Computed values

We ran r2SCAN+rVV10 on one Sr atom on free-standing monolayer 1H-MoTe2 with O in place of one Te of the upper face (where it lands from above, in a periodic sheet of 63 atoms) and found that its HOMO level, with the atom-side vacuum level as zero is -3.66 eV and its LUMO energy relative to the vacuum level on the atom's side is -3.27 eV. We ran r2SCAN+rVV10 on one Nb atom on a perfect, vacancy-free 1T-HfSe2 ML sheet (freestanding) (as-landed position, N_sheet = 48 with PBC) and found that its HOMO level, with the atom-side vacuum level as zero is -5.11 eV and its LUMO energy relative to the vacuum level on the atom's side is -4.80 eV. We ran r2SCAN+rVV10 on single Cd atom on free-standing monolayer 1H-WS2 with a V_WS3 vacancy complex (one W and three neighbouring S, cut from the upper face) (adatom arriving from the upper side, at its relaxed position, 77-atom periodic layer) and found that its HOMO level, with the atom-side vacuum level as zero is -5.55 eV and its LUMO energy relative to the vacuum level on the atom's side is -4.87 eV. We ran HSE06+rVV10 on r2SCAN+rVV10 geometries on Ta adatom on freestanding pristine 1H-MoS2 monolayer, biaxially stretched by 2% (as-landed position, N_sheet = 81 with PBC) and found that its HOMO level, with the atom-side vacuum level as zero is -5.22 eV and its LUMO energy relative to the vacuum level on the atom's side is -4.45 eV.